| crystal | symmetry | case | method | mean density of states in a window of roughly ±0.4 eV centred on EF [states/eV per atom] |
|---|---|---|---|---|
| Cu3Al4 | R-3m | Sn substituting for Al (next to 6 Al and 6 Cu), 2.78% Sn | DFT (LDA) | 0.327 |
| BaTi4O6 | P4/mmm, No. 123 | - | N12 | 0.467 |
| ordered Hf0.2Ti0.8Te2 | P-3m1, No. 164 | neutral vacancy on the Ti sublattice (site 1 of 2), 45-atom host supercell | optB88-vdW | 0.542 |
| Zr13Re2Te12 | I4, No. 79 | middle pair | TM | 0.580 |